Calculated properties

## barium-doped HfO2 in the polar Pca2_1 phase, Ba on 3.12% of cation sites with compensating V_O on 1.56% of O sites, (001) film, in-plane biaxial strain -3%, a single quasi-random Hf31BaO63 configuration, best (lowest) unconstrained path found for reversing P in 32 f.u.
DFT (r2SCAN) results
remark: not checked against measurements; the path passes a structure below both polar states
barrier height for polarization switching: 30.6 meV per formula unit

## cubic (B1) Al0.67Sc0.33N with 8.33% cation-site Mg and 8.33% anion-site O substitution, zero stress, one Al28Sc16Mg4N44O4 special quasirandom structure (SQS)
r2SCAN+rVV10 results
effective coordination number of O: 5.7
mean O bond length: 2.144 angstrom
effective coordination number of N: 5.8
mean N bond length: 2.098 angstrom

## non-crystalline Ga2O3, O atom (bonded to 3 Ga; 3.56 Å from the defect) (the lower in coupling of 2 such) at an O vacancy holding two H (charge 0; as two H on metals; the missing O was bonded to 3 Ga; nearest metals Ga at 1.8 Å, Ga at 1.8 Å, Ga at 2.5 Å, Ga at 3.1 Å and Ga at 3.5 Å)
DFT (r2SCAN) results
remark: such values missed their lab check; a learned potential made the glass
¹⁷O quadrupole coupling constant (C_Q): 4.39 MHz
η_Q: 0.49

## C5H6(ad) → C5H5(ad) + H(ad) on TaSi2(10-12) (Si-terminated)
harmonic transition-state theory on rev-vdW-DF2 results
remark: this method missed its lab check on barriers; a much lower path may exist
log10 of the forward rate constant in s⁻¹ at 200 °C: 3.5
log10 of the forward rate constant in s⁻¹ at 300 °C: 5.3
log10 of the forward rate constant in s⁻¹ at 400 °C: 6.6
log10 of the reverse rate constant in s⁻¹ at 300 °C, per site at unit coverages: 4.4
log10 of the reactive sticking coefficient at 300 °C: -2.2